{"formula": "cubic perovskite TiBaO₃", "case": "(001) in-plane biaxial strain of -2.4%, no out-of-plane cell relaxation", "xc": "PBEsol", "remark": "doubtful", "reciprocal of the direction-averaged inverse hole effective mass [m_0]": 1.122}
{"formula": "PbBPF₁₀", "sg": "P-62m", "xc": "PBEsol", "remark": "doubtful", "reciprocal of the direction-averaged inverse hole effective mass [m_0]": 4.907}
{"formula": "AlGa₂BAs₄", "sg": "Pm", "case": "uniaxial ε_[100] = +1.5%, ε⊥ = 0", "xc": "PBE", "reciprocal of the direction-averaged inverse hole effective mass [m_0]": 0.109, "strain energy [meV per atom]": 1.807, "axial stress under uniaxial loading (tensile positive) [GPa]": 1.901}
{"formula": "Li3Ag2F5", "sg": "Immm", "case": "+1.6% biaxial strain in the (001) plane", "xc": "r2SCAN", "reciprocal of the direction-averaged inverse hole effective mass [m_0]": 2.552}
{"formula": "SiPCl", "sg": "P1", "case": "-1.6% strain applied along the [001] axis", "xc": "GLLB-SC", "reciprocal of the direction-averaged inverse hole effective mass [m_0]": 0.510}
{"formula": "RbCl", "sg": "Pm-3m", "case": "+0.5% biaxial strain in the (110) plane", "xc": "PBEsol+SOC", "remark": "doubtful", "reciprocal of the direction-averaged inverse hole effective mass [m_0]": 1.406}
{"formula": "Sn₂TiHfO₈", "sg": "P3m1", "xc": "PBE", "remark": "doubtful", "reciprocal of the direction-averaged inverse hole effective mass [m_0]": 3.972}
{"formula": "HfGeSi₂O₈", "sg": "Pm", "case": "under biaxial strain of +1.5% in the (010) plane", "xc": "PBEsol", "reciprocal of the direction-averaged inverse hole effective mass [m_0]": 1.685, "strain energy [meV per atom]": 5.467, "mean in-plane stress σ∥ (positive = tensile) [GPa]": 6.381}